compound	space group	method	result
Ce3ON2	Immm, orthorhombic	r2SCAN meta-GGA	energy of formation -2.21 eV per atom
CoFeV4O12	P1, triclinic	r2SCAN+U	calculated least direct gap 1.32 eV